O interstitial near the amorphous Al₂O₃/amorphous InGaZnO₄ interface, 6.0 Å from interface 2 on the amorphous InGaZnO₄ side, 2 O neighbours at q = +2, 1 Ga, 3 In and 1 Zn neighbours at q = -2 by HSE06 hybrid DFT (remark: one site in one model; the defect moves or rebonds away from this site; not converged with the cell's size; this method missed its lab check) → effective U for charge state 0 1.24 eV
AbC AcB-stacked PtSSe on PtS₂, with PtSSe ordered Se-Pt-S from the bottom, stacking sequence read from the bottom up, capital letters denote anions, lattice-matched by strain by DFT-LDA (remark: not checked against measurements) → interlayer spacing d (between the facing atomic planes) 2.661 Å, potential step (top vacuum minus bottom vacuum) -336.7 mV, rigid-layer shear mode frequency 23.5 cm^-1, interlayer breathing frequency ωLB in the rigid-layer model 32.9 cm^-1
amorphous In-Ga-Zn-O (In:Ga:Zn = 1:4:1), In atom (bonded to 5 O; 3.48 Å from the defect) at an O vacancy holding one H (charge +1; as H on metal; the missing O was bonded to 1 In and 2 Ga; nearest metals Ga at 2.1 Å, In at 2.5 Å, Ga at 2.6 Å, Ga at 3.2 Å and Ga at 3.4 Å) by LAK on r2SCAN geometries (remark: such values missed their lab check, which had only other elements; a learned potential made the glass) → C_Q(¹¹⁵In) -157 MHz
amorphous In-Ga-Zn-O (In:Ga:Zn = 5:1:6), Zn atom (bonded to 4 O; 3.37 Å from the defect) at interstitial H (charge -1; as a hydroxyl; nearest metals Zn at 2.6 Å, In at 2.7 Å, Ga at 2.8 Å, Zn at 2.8 Å and In at 2.8 Å) by r2SCAN meta-GGA (remark: such values missed their lab check; a learned potential made the glass; it may ionize in a larger cell; metals trap two of the electrons, and in HSE06 such forms are almost never as stable as charge +1) → ⁶⁷Zn NMR quadrupolar coupling parameter C_Q 20.6 MHz, quadrupole asymmetry parameter η 0.72